Calculated properties

At the r²SCAN level, an O atom (bonded to 3 In and 1 Zn; 3.51 Å from the defect) at an O vacancy (charge +2; the missing O was bonded to 4 Zn; nearest metals Zn at 2.0 Å, Zn at 2.1 Å, Zn at 2.1 Å, Zn at 2.3 Å and Ga at 3.3 Å) in amorphous oxide with a metal composition of In:Ga:Zn = 5:1:6 (remark: not checked against measurements; a learned potential made the glass; without the cell's charged background, about 0.2 eV higher per unit of positive charge; with the core hole its sign may differ) shows an O 1s binding energy shift without final-state effects, relative to the O average in the defect-free film of -0.19 eV and a change in the atom's initial-state O 1s binding energy on introducing the defect of -0.34 eV.
At the PBEsol level, LiF (space group Fm-3m) (in shear on (111) along [11-2], other stresses relaxed) (remark: not checked against measurements; in r2SCAN an instability sets in before the peak) shows an engineering shear strain at peak shear stress of 42 %.
According to PBEsol, Mn substituting for Ni at the coincidence interface of Si-terminated NiSi2(111) with O-terminated α-quartz SiO2(0001) (one solute per 0.88 nm² of interface, lattice-matched at 7:4 surface cells with a 19.1° twist, mismatch strain of 2.4% and 2.4% taken up by SiO2) (remark: not checked against measurements; an idealized interface, with no sites tried inside the SiO2; the partner has distorted) has an impurity segregation energy at the most favourable site with respect to a substitutional lattice site in bulk NiSi2 (negative = exothermic) of 0.43 eV.
At the LAK on r²SCAN geometries level, an In atom (bonded to 5 O; 3.41 Å from the defect) at an O vacancy with one H 3.5 Å away (charge -1; as H on metal; the missing O was bonded to 1 In, 1 Ga and 1 Zn; the metals nearest to the vacant site are Zn at 1.7 Å, In at 1.9 Å, In at 2.4 Å, Zn at 3.3 Å and In at 3.4 Å) in amorphous In-Ga-Zn oxide (In:Ga:Zn = 2:1:2) (remark: such values missed their lab check, which had only other elements; a learned potential made the glass; it may ionize in a larger cell; metals trap two of the electrons, and in HSE06 such forms are almost never as stable as charge +1) shows a C_Q(¹¹⁵In) of 181 MHz.
According to r²SCAN, an In atom (bonded to 5 O; 3.33 Å from the defect) at an O vacancy holding two H (charge 0; as two H on metals; the missing O was bonded to 3 In; nearest metals In at 1.9 Å, In at 2.3 Å, In at 2.4 Å, Zn at 3.2 Å and Zn at 3.3 Å) in a-In-Zn-O (cation ratio In:Zn = 1:1) (remark: such values missed their lab check, which had only other elements; a learned potential made the glass; includes a lasting rearrangement of the glass) has a C_Q(¹¹⁵In) of 157 MHz and an asymmetry parameter of the nuclear quadrupole interaction of 0.76.
At the r²SCAN ΔSCF on r²SCAN+rVV10 geometries level, an N atom (bonded to 2 C and Si, and to Zn of the surface) of intact adsorbed SiMe2(NMe2)2 on fluorinated wurtzite ZnO(10-10), with 11.9 F per nm² (coverage 0.75 per nm²) (remark: not checked against measurements; the surface is metastable, as it has a lower form; a bond of the surface opens) shows a ΔBE(N 1s) relative to N bonded to 2 C and 1 Si in Me2Si(NMe2)2(g) of 1.95 eV, an initial-state term of the nitrogen 1s core-level shift (CLS), taking nitrogen bonded to 2 C and Si in an isolated (CH₃)₂Si[N(CH₃)₂]₂ molecule as zero of 3.06 eV and a relaxation part of the N 1s BE shift with respect to N bonded to 2 C and one Si in gas-phase BDMADMS of -1.11 eV.
At the PBEsol on r²SCAN geometries level, an In atom occupying a B lattice site (InB) in hexagonal ZrB2 (space group P6/mmm, No. 191) (remark: not checked against measurements; may not be converged with the cell's size) shows a solution energy of In relative to bulk In and bulk B of 6.60 eV.
At the HSE06 level, the Ca–W complex (CaHf–WHf) in monoclinic HfO2 (space group P21/c, No. 14) (spin-1/2 center with charge -1 and roughly C1 symmetry) shows a net unpaired spin on all calcium atoms combined of 0.00 electrons, a net unpaired spin on all hafnium atoms combined of 0.03 electrons, a net unpaired spin on all oxygen atoms combined of 0.22 electrons and a net unpaired spin on all tungsten atoms combined of 0.75 electrons.
At the ωB97M-V//r²SCAN+rVV10 with a CCSD(T) cluster correction level, the reaction O-AlMeCl* + H2O + H2O → O-AlCl(OH)* + CH4 + H2O (co-reactant's ligand exchange; following O-H* + AlMe2Cl → O-AlMeCl* + CH4; the grafted Al is bonded to one O and one OH of the surface) on hydroxylated α-cristobalite SiO2(101) with 4.9 single silanols per nm² (1.63 nm² simulation cell) (remark: r2SCAN+rVV10 missed its lab check on barriers; the path ends above the lowest product, and the step's own rise may be far lower) shows an overall energy barrier including desorption (largest rise from any state to a later one) of 1.69 eV.
According to r²SCAN, α-In2Se3-prototype monolayer AlGaSeTe2 (top to bottom Te-Ga-Se-Al-Te) (polar form: fourfold metal down, structure: reversed, fourfold metal up, lattice of the polar form) (remark: not checked against measurements; the polar form is unstable) has a valence band maximum with respect to the top-surface vacuum level of -4.558 eV and a conduction band minimum relative to the top vacuum level of -3.455 eV.
At the HSE06 level, a Si atom occupying a La lattice site (SiLa) in hexagonal La2O3 (net magnetization 0 μB (q = +1), 1 μB (q = 0)) (remark: one charge is never the lowest (negative U); depends on the cell's size) shows a mass-weighted lattice relaxation ΔQ between the +1 and 0 charge states of 3.24 amu^½ Å and a largest shift in atomic position between the relaxed +1 and 0 charge states of 0.17 Å.
According to binary-encounter-Bethe (BEB) theory on G0W0 levels//ωB97X-D3(BJ), gaseous SnF4(SMe2) (name: (dimethyl sulfide)tetrafluorotin) (remark: not checked against measurements) has a total ionisation cross section σ_ion for 100 eV electrons of 16.6 Å², a total ionisation cross section σ_ion for 200 eV electrons of 14.1 Å², a total ionisation cross section σ_ion for 500 eV electrons of 8.78 Å² and a total ionisation cross section σ_ion for 1000 eV electrons of 5.45 Å².
According to PBEsol ΔSCF on r²SCAN geometries, an O atom (bonded to 3 Zr at 2.09 to 2.11 Å; 2.8 Å from the defect's centre; 4.7 Å into the monoclinic ZrO2(010) from the electrode's outer plane) at interstitial O (4.3 Å into the monoclinic ZrO2(010) from the electrode's outer plane) in a stack of TiN(001)/m-ZrO2(010)/TiN(001) stack with 5.5 extra O atoms per nm² (remark: atoms' shifts narrowly missed their lab check; one small model of the interface; includes a wider rearrangement of the stack; the oxide's binding energies are probably too high) has an O 1s XPS peak position in binding energy (EF = 0, calibrated to one measured peak) of 530.33 eV.
According to HSE06 on r²SCAN geometries, gallium interstitial in amorphous La2O3 (total charge +1, EF halfway between the band edges, sample mean over cells with the metal at each cell's lowest-energy site) (remark: not checked against measurements; a learned potential made the glass; the glass settled further in some cells; charge or spin leaves the guest in some cells; this method may prefer other sites) has an E_sol vs. isolated Ga atom of -2.99 eV.
At the LC-ωPBE-D3(BJ)/SMD//B3LYP-D4 with no outer waters level, the aqueous conversion of [Hg(SO4)(OH)(H2O)2]⁻ (distorted seesaw, singlet, ligand bound by 1 sulfuryl O) to [Hg(SO4)(OH)(H2O)]⁻ (T-shaped, singlet, ligand bound by 1 sulfuryl O) (balanced by liquid water; ligand, in any protonation state: sulfate) (remark: not checked against measurements) shows a standard Gibbs free energy change at 25 °C of -6.9 kJ mol⁻¹.
According to LAK on r²SCAN geometries, an O atom (bonded to 3 In and 1 Zn; 3.71 Å from the defect) at an O vacancy holding two H (charge +2; as one H on metal and a hydroxyl; the missing O was bonded to 3 In and 1 Zn; nearest metals In at 2.1 Å, In at 2.3 Å, Zn at 2.3 Å, In at 2.6 Å and Ga at 3.3 Å) in amorphous In-Ga-Zn oxide (In:Ga:Zn = 4:1:1) (remark: such values missed their lab check; a learned potential made the glass; the sign means little, as η is near 1) has a ¹⁷O quadrupolar coupling constant C_Q of -2.06 MHz.
According to RPBE//rev-vdW-DF2, the reaction Al(dmap)(CH3)* → Al(dmap)* + CH3* on Al/Cu-terminated θ-CuAl2(101) (dmap: 1-dimethylamino-2-propoxide) has an energy barrier for the surface reaction from the adsorbed initial state of 1.13 eV.
At the HSE06 level, Ag on Ge's site in diamond-cubic Ge (space group Fd-3m) (in its lowest form at each charge) (remark: the spin is unsure) shows a relaxation volume in charge state -1 with the Fermi level at the valence band maximum of 5.6 Å3, a V_rel (q = -1, EF = CBM) of -2.5 Å3, a (dE_f/dε_∥)_min over orientations, (001) biaxial strain, tension positive, q = -1, EF = E_VBM of -163 meV/%, a (dE_f/dε_∥)_max over orientations, (001) biaxial strain, tension positive, q = -1, EF = E_VBM of 32 meV/%, a strain derivative of the defect formation energy for uniaxial stress along [110] (tensile strain positive), charge state -1, EF at the VBM, minimum over defect orientations of -80 meV/% and a formation energy change per unit tensile strain under [110] uniaxial stress, highest value over orientations, q = -1, EF at the valence band maximum of 16 meV/%.
At the PBEsol level, Ru randomly substituted for Ir in cubic Ir (space group Fm-3m, No. 225) (N_defects/N_sites = 12.0/100) shows a root-mean-square displacement of atoms from their ideal lattice positions of 0.02 Å and a maximum principal strain of any cell against the equal-volume ideal crystal, uncertainty up to 2 percentage points of 0.1 %.
At the HSE06 level, the Te–Te complex (TeSi–TeSi) in diamond cubic Si (charge +1, spin 1/2, about C3v symmetry, nucleus: Si with 3 Si at 2.33 to 2.35 Å and 1 Te at 2.57 Å, 4.88 Å from the atom with the most spin, mean of 3 alike) (remark: probably depends on the cell's size; the isotropic part lacks core polarization) shows an eigenvalue of A(²⁹Si) closest to zero of -1.10 MHz, a median-magnitude eigenvalue of A(²⁹Si) of -1.11 MHz and a ²⁹Si HF tensor principal value Aii (largest in magnitude) of -3.53 MHz.
According to RPBE, a single Cu adatom on bare C54-TiSi2(001) (any adsorbate–surface reaction included) (remark: the same calculation in r2SCAN+rVV10 missed its lab check; may include a change of the surface itself; it reacts with the surface, and a lower structure may well be missing; the thin slab distorts; the surface is metastable, as it has a lower form) has an energy required to remove the adatom from the surface to vacuum as a free atom of 3.52 eV.
According to r²SCAN, an O atom (bonded to 3 Zn; 2.36 Å from the defect) at interstitial H (charge -1; as a hydroxyl; nearest metals Ga at 2.4 Å, Zn at 2.6 Å, Zn at 2.7 Å, Zn at 2.8 Å and Zn at 2.8 Å) in a-Ga-Zn-O (cation ratio Ga:Zn = 1:5) (remark: such values missed their lab check; a learned potential made the glass; metals trap two of the electrons, and in HSE06 such forms are almost never as stable as charge +1; includes a lasting rearrangement of the glass) has a ¹⁷O quadrupolar coupling constant C_Q of 4.54 MHz and an asymmetry parameter of the nuclear quadrupole interaction of 0.53.
According to LC-ωPBE-D3(BJ)/SMD//B3LYP-D4, H3O⁺-mediated Sn–O bond hydrolysis in Sn(OH)3–OSn(OH)3 (SnO2 cluster model) in aqueous solution (hydrolytic pathway, 1 M etchant, 3 added explicit waters) (remark: this method missed its lab check; includes the metal's uptake of water; the metal may hold too few waters; forms with a further bridge, which can be much lower, were left out) has a Gibbs free energy of the reactant complex relative to the separated reactants at 25 °C of -86.1 kJ mol⁻¹ and an activation free energy ΔG‡ for breaking the Sn-O bond at 25 °C (referenced to infinitely separated reactants) of -38.7 kJ mol⁻¹.
At the G0W0@ωB97X-D3(BJ)//ωB97X-D3(BJ) level, gaseous NHEt (name: ethylaminyl radical) (remark: not checked against measurements) shows a binding energy of occupied level 1 counted down from the HOMO, degenerate levels counted once of 10.6 eV, a binding energy of occupied level 2 counted down from the HOMO, degenerate levels counted once of 11.3 eV, a binding energy of occupied level 3 counted down from the HOMO, degenerate levels counted once of 13.1 eV, a binding energy of occupied level 4 counted down from the HOMO, degenerate levels counted once of 13.5 eV, a binding energy of occupied level 5 counted down from the HOMO, degenerate levels counted once of 13.5 eV and a binding energy of occupied level 6 counted down from the HOMO, degenerate levels counted once of 13.9 eV.